Calculated properties

According to r²SCAN+rVV10, the band of the symmetric C-H stretch of CH3 bonded to Si (3 modes per cell) at the reacting site after the step C-H* + SiMe3(NMe2) → C-SiMe3* + HNMe2 on diamond(111) with each topmost C atom bonded to one H atom (0.9 nm² per periodic cell) (remark: the product may have lower forms) has a mean length of the stretching bonds of 1.095 Å and a Cartesian force constant between the bond's two atoms (along the bond) of 29.7 eV/Å².
At the r²SCAN level, orthorhombic Pd2As (palladium arsenide) (Cmc21) (crystal structure from r2SCAN, cell edges a, c, b in order of increasing length) shows a product ρλ of resistivity and mean free path (constant mean free path, along a) of 25.3 ×10⁻¹⁶ Ω m², a product ρλ of resistivity and mean free path (constant mean free path, along b) of 24.7 ×10⁻¹⁶ Ω m², a product ρλ of resistivity and mean free path (constant mean free path, along c) of 26.3 ×10⁻¹⁶ Ω m² and a product ρλ of resistivity and mean free path (constant mean free path, from the conductivity's mean over directions) of 25.4 ×10⁻¹⁶ Ω m².
According to r²SCAN+rVV10, the reaction MoF6 → MoF5* + F* on Co(0001) (clean surface) (in-plane cell area 0.84 nm²) (remark: this method missed its lab check on barriers) has an activation barrier (from the adsorbed state) of 0.35 eV and a transition-state energy (relative to the separated reactants) of -1.48 eV.
At the r²SCAN level, Rh (Fm-3m) (under a constant hydrostatic pressure of 8 GPa, in tension along [111], other stresses relaxed, stress and strain counted from the hydrostatic state) (remark: run without spin, though a magnetic state lies lower at the highest stress) shows a strain enthalpy (at 1% tensile strain) of 2.2 meV/atom, a strain enthalpy (at 2.5% tensile strain) of 13.1 meV/atom, a strain enthalpy (at 5% tensile strain) of 49.3 meV/atom and a strain enthalpy (at 7.5% tensile strain) of 103.6 meV/atom.
At the HSE06 (partly with r²SCAN force constants) + T-matrix and Boltzmann transport level, a Zn_Ga center in GaAs (gallium arsenide) (q = -1, defect density 1×10²⁰ cm⁻³, without phonon-carrier scattering) (remark: the same calculation in r2SCAN missed its lab check on dopants that give free carriers; the defect's scattering is probably a little low; the change in the bonds probably reaches beyond the atoms calculated) shows a lattice thermal conductivity at 300 K (with only the defect's force-constant change) of 40.1 W/(m K).
At the rev-vdW-DF2 with HSE06 band edges level, La on Y's site in rhombohedral YOF (R-3m) (with the pure elements as reservoirs) (remark: not checked against measurements) shows a formation energy with Fermi level in mid gap of 0.54 eV and a most stable charge with Fermi level in mid gap of 0.00 e.
According to HSE06 ΔSCF on r²SCAN+rVV10 geometries, a surface O atom (bonded to H and Hf, and to Mo of the adsorbate; 0.1 Å below the adsorbate-free surface's top heavy atom) beside intact adsorbed MoO2Cl2 on amorphous HfO2 with 6.7 OH per nm² (coverage 0.84 per nm²) (remark: its lab check passed, but had no case like this; one small patch, and a learned potential made the glass) has a core-level O 1s binding energy (from the vacuum level of the adsorbate-free surface, calibrated to one measured line) of 536.22 eV and a core-level O 1s binding-energy shift (relative to the substrate's own line) of 1.87 eV.
At the RPBE//rev-vdW-DF2 level, COH on Ni-terminated δ-Ni2Si(100), indexed with b < a < c (remark: the same calculation in rev-vdW-DF2 missed its lab check) shows a formation energy (against CH4(g), H2O(g) and H2(g)) of 2.76 eV.
At the PBEsol ΔSCF on HSE06 geometries level, an Al atom (bonded to 3 O at 1.75 to 1.77 Å and 1 F at 1.83 Å; bonded to the added F; 0.5 Å into the amorphous Al2O3 from the interface) at an O vacancy with added F (charge +1; 0.9 Å into the amorphous Al2O3 from the interface) in a stack of amorphous Al2O3 on (-201) β-Ga2O3 (remark: atoms' shifts narrowly missed their lab check; one small model of the interface; the glass has partly ordered; the frozen core made Al's shifts 12% off in test molecules) shows a core-level Al 2p binding-energy shift (relative to the same atom without the defect) of 1.01 eV, an initial-state part of the Al 2p shift (relative to the same atom without the defect) of 0.96 eV and a final-state (screening) part of the Al 2p shift (relative to the same atom without the defect) of 0.05 eV.
At the PBEsol + defect scattering theory level, an Ir_i center in cubic CoSi2 (cobalt silicide) (Fm-3m) (remark: not checked against measurements) shows a residual resistivity in the dilute limit of 7.19 μΩ cm per at.%.
According to r²SCAN+rVV10, the band of the Zr-O stretch of O bonded to Hf and Zr (mixed with the skeletal bend at Hf bonded to five O; skeletal bend at Zr bonded to three Cl and two O; one mode per cell) at the reacting site after the step Hf-O-H* + ZrCl4 → Hf-O-ZrCl3* + HCl (earlier: HfCl4 binds at O-H and loses Cl as HCl, then H2O replaces the grafted group's Cl with OH, releasing HCl (three times)) on (101) surface of α-cristobalite SiO2 with 4.9 Q³ silanols/nm² (1.6 nm² per periodic cell) (remark: such values missed their lab check in r2SCAN+rVV10; the product may have lower forms; less sure, as it couples to atoms that were held) has a harmonic wavenumber of 624 cm-1 and a harmonic wavenumber with D in place of H of 609 cm-1.
At the r²SCAN-D4/SMD//B3LYP-D4 level, the aqueous cleavage of the Ge-O bond of Ge(OH)3-OGe(OH)3 (a cluster model of GeO2) by NH3 (3 further explicit waters, etchant at 1 mol/L, associative path) (remark: this method missed its lab check) shows a Gibbs energy of the third intermediate relative to the separated reactants (adduct, 25 °C) of 24.6 kJ/mol, a Gibbs energy of the fourth transition state relative to the separated reactants (Ge-O breaks, 25 °C) of 27.0 kJ/mol and a Gibbs energy of the product complex relative to the separated reactants (25 °C) of -2.4 kJ/mol.
At the RPBE on rescaled rev-vdW-DF2 geometries level, Hf-doped Al(111) (one substitutional Hf in the topmost layer) (remark: the same calculation in rev-vdW-DF2 missed its lab check on pure metals) shows a substitution energy (Hf taken from solid Hf, Al returned to solid Al) of -0.55 eV and a segregation energy (from the like site 4.7 Å deep, negative if this site is favored) of 0.52 eV.
At the r²SCAN on HSE06 geometries level, interstitial Co in wurtzite GaN (P63mc) (charge +2, spin 3/2, about C3v symmetry, nucleus: Ga with 4 N at 1.90 to 2.02 Å and 1 Co at 2.58 Å, 2.58 Å from the atom with the most spin, mean of 3 alike) (remark: the isotropic part lacks core polarization; in a test radical the isotropic part was over 25% off the all-electron value) shows an isotropic ⁶⁹Ga hyperfine coupling a of -6.36 MHz and an axial ⁶⁹Ga hyperfine coupling b (A∥ = a + 2b) of 0.64 MHz.
According to r²SCAN, oxygen-deficient tetragonal Hf0.75Zr0.25O2 (P42/nmc), 1.56% of O sites vacant with no charge compensation (cell and ions relaxed to zero stress, single Hf24Zr8O63 SQS cell) (remark: not checked against measurements) has a computed band gap (counting any defect levels) of 1.7 eV.
According to ωB97M-V//ωB97X-D3(BJ), gaseous In(NCO)3 (name: tris(isocyanato)indium) has a In 5s share of the extra electron's orbital in the relaxed anion of 41 %, a In 5p share of the extra electron's orbital in the relaxed anion of 27 %, a N 2p share of the extra electron's orbital in the relaxed anion of 13 %, a O 2p share of the extra electron's orbital in the relaxed anion of 6 %, a share of the extra electron's orbital in the relaxed anion that lies outside the free atoms' occupied shells of 5 % and a root-mean-square radius of the extra electron's orbital in the relaxed anion of 2.1 Å.